{"formula": "reduced-density amorphous InGaZnO₄ (ρ = 5.53 g cm⁻³)", "case": "O atom (bonded to 1 In, 2 Ga and 1 Zn; 3.05 Å from the defect) at interstitial H (charge -1; as H on metal; nearest metals Zn at 1.6 Å, Zn at 2.0 Å, Zn at 2.6 Å, Ga at 3.1 Å and Ga at 3.2 Å)", "xc": "LAK on r2SCAN geometries", "remark": "such values missed their lab check; a learned potential made the glass; usually not the lowest form at this charge; the sign means little, as η is near 1", "¹⁷O quadrupolar coupling constant C_Q [MHz]": -3.22}